Calculated properties

With PBEsol on HSE06 geometries, we obtain for the oxygen-carbon pair (O_C–C_Si) in 3C-SiC in F-43m (3C polytype, charge +1, spin 1/2, about C3v symmetry, nucleus: Si with 4 C at 1.87 to 1.94 Å, 3.05 Å from the atom with the most spin, mean of 6 alike) (remark: the isotropic part lacks core polarization) a ²⁹Si a_iso of -8.00 MHz and a ²⁹Si anisotropic hyperfine parameter b (with A∥ = a + 2b) of -1.63 MHz.